First-principles data

## niobium trialuminide (NbAl3) in I4/mmm, bound N–vacancy pair, with the vacancy on the Al site,, minimum-energy V_Al site, N neighbors: 3 Al + 2 Nb, incl. E_f(V_Al), μ_N from NH3 consumed and H2 formed, μ_Al from elemental Al
r2SCAN+rVV10 on rescaled r2SCAN geometries results
remark: not checked against measurements
E_sol (no ZPE): 2.72 eV
zero-point-corrected dissolution energy (zero-point term from r²SCAN): 2.30 eV